rev-vdW-DF2//r2SCAN+rVV10 predicts that the reaction AsH3 → AsH2* + H* (with the H going to the surface's O, opening one of the surface's Si-O bonds) on model SiOCH: methylated a-SiO2, 2.8 Si-CH3 nm⁻², 1.4 OH nm⁻² (surface cell area 1.45 nm²) (remark: r2SCAN+rVV10 missed its lab check on barriers; a lower path may exist; one patch of a glass that a learned potential made; the slab may have a lower form) has an activation barrier (from the adsorbed state) of 2.64 eV and a transition-state energy (relative to the separated reactants) of 2.29 eV.

rev-vdW-DF2//r2SCAN+rVV10 gives the reaction Hf(NMe2)4 → Hf(NMe2)3* + NMe2* (dissociative adsorption) on clean W(110) (1.13 nm² supercell) (remark: r2SCAN+rVV10 missed its lab check on barriers) an activation barrier (from the adsorbed state) of 0.43 eV, a transition-state energy (relative to the separated reactants) of -2.99 eV and a reverse barrier of 0.03 eV.

RPBE//r2SCAN+rVV10 gives the reaction SiH2Cl* → SiHCl* + H* (decomposition of an adsorbed fragment; the group's H moves to a surface Si atom that is two bonds from its site, and its Si atom bonds to a surface Ge atom that is two bonds from its site) at the two atoms of one dimer (Si-SiH2Cl and Si-Cl) on otherwise clean Si0.5Ge0.5(001)-(2×1) coherently strained to Si (−2.0% strain) (2.36 nm² supercell) (remark: r2SCAN+rVV10 missed its lab check on barriers; a state with two lone dangling bonds may have a lower, spin-polarized form; one random arrangement of the alloy; the saddle may be that of another motion) an activation barrier of 0.67 eV and a reverse barrier of 0.64 eV.

HSE06-D3(BJ)//r2SCAN+rVV10 gives the reaction Ge-H* + SnCl4 → Ge-Cl* + SnHCl3 on Ge(100)-(2×1), with one H on each dimer atom (1.28 nm² cell) (remark: r2SCAN+rVV10 missed its lab check on barriers) an activation barrier (from the adsorbed state) of 0.92 eV and a transition-state energy (relative to the separated reactants) of 0.28 eV.